Calculated properties

[r2SCAN+D4] BeHgS2 in R3m, (11-20) surface, 3.7 Å film: ionization energy = 6.5 eV
[GAM] (010)-oriented La4N2SSe2 surface in C2/m, 6.0 Å film: ionization energy = 3.3 eV
[DFT-r2SCAN] (010)-oriented Lu2Zr2O7 surface in C2/m, 9.2 Å film: ionization energy = 6.3 eV
[TM] (100)-oriented BeZn3Te4 surface in I-42m, 14.9 Å film: ionization energy = 5.5 eV
[DFT-r2SCAN] (001)-oriented orthorhombic inverse perovskite Sr3SiO surface, 3.5 Å film: ionization energy = 2.5 eV
[DFT-PBEsol] KSnH in P21/m, (010) surface, 11.4 Å film: ionization energy = 3.0 eV
[DFT-HSE06] CdHfF6, (001) film, about 8 Å thick, with H for the outermost F: ionization energy = 7.9 eV
[DFT-r2SCAN] (110)-oriented RhAsS surface in P213, 4.1 Å film: ionization energy = 5.3 eV